DFT results

HSE06 ΔSCF on r2SCAN+rVV10 geometries gives a Si atom (bonded to 4 F, and to 2 O of the surface) of intact adsorbed SiF4 on clean amorphous InGaZnO4 surface (coverage 0.86 per nm²) (remark: not checked against measurements; one small patch, and a learned potential made the glass) a Si 2p3/2 binding energy shift relative to Si bonded to 4 F in gas-phase SiF4 of -2.56 eV.